{"formula": "wurtzite gallium nitride", "case": "complex of H in an interstitial position and As on the N site, charge 0, spin 1/2, about Cs symmetry, nucleus: Ga with 1 H at 1.82 Å and 3 N at 1.96 to 1.97 Å, with the most spin", "xc": "PBEsol on HSE06 geometries", "remark": "this charge is never the stable one; the isotropic part lacks core polarization", "isotropic hyperfine parameter a(⁶⁹Ga) [MHz]": 1997, "b(⁶⁹Ga) (axial hf term, A∥ = a + 2b) [MHz]": 78.5}
{"formula": "beta-gallium oxide", "sg": "C2/m", "case": "complex of Li on the Ga site and C on the O site, charge +1, spin 1/2, on the Ga site with 6 O at a mean 2.00 Å and the O site with 4 Ga at a mean 2.01 Å, about Cs symmetry, nucleus: Ga with 3 O at 1.83 to 1.84 Å and 1 C at 2.01 Å, 2.01 Å from the atom with the most spin", "xc": "DFT-HSE06", "remark": "this charge is never the stable one; the isotropic part lacks core polarization", "isotropic hyperfine parameter a(⁶⁹Ga) [MHz]": 395, "b(⁶⁹Ga) (axial hf term, A∥ = a + 2b) [MHz]": 18.4}